{"compound": "180° domain wall on (010) in polar orthorhombic (Pca21) HfO₂", "system": "locally Pbca domain wall (inverted tetragonal pattern, polar layers not shifted), a and b strained by 0% and +3%", "method": "HSE06 on r²SCAN+rVV10 geometries", "remark": "not checked against measurements", "DW energy [mJ/m²]": 4.5}
{"compound": "Ge(100)-p(2×2) (clean, buckled dimers)", "system": "band of the antisymmetric C-H stretch of CH3 bonded to C (7 modes per cell) at the reacting site after the step Hf(NEtMe)4 → Hf(NEtMe)3* + NEtMe*, 1.3 nm² per periodic cell", "method": "r²SCAN+rVV10", "remark": "the product may have lower forms", "ν̃_harm of the band's lowest-wavenumber component [cm⁻¹]": 3076, "highest harmonic normal-mode frequency within the band [cm⁻¹]": 3105, "harmonic vibrational frequency for an electric field normal to the surface [cm⁻¹]": 3086, "ν̃_harm for in-plane polarised light [cm⁻¹]": 3095}
{"compound": "amorphous Ga-Zn oxide (Ga:Zn = 5:1)", "system": "H atom (neighbours Ga at 1.53 Å (which has 4 O); nearest O at 2.48 and 2.79 Å) at an O vacancy holding two H (charge 0; as two H on metals; the missing O was bonded to 3 Ga; nearest metals Ga at 1.9 Å, Ga at 2.1 Å, Ga at 2.6 Å, Ga at 3.0 Å and Ga at 3.4 Å)", "method": "DFT (r2SCAN)", "remark": "such values missed their lab check, which had only other elements; a learned potential made the glass", "²H quadrupolar coupling constant (C_Q) [MHz]": 0.081, "η (EFG)": 0.02}
{"compound": "cubic zinc-blende BeO with 50% of the cations substituted by Zn", "system": "stress-free, Be₂₄Zn₂₄O₄₈ SQS supercell, one configuration", "method": "DFT (PBEsol)", "remark": "not checked against measurements", "E − Ewz [meV per formula unit]": 6.0}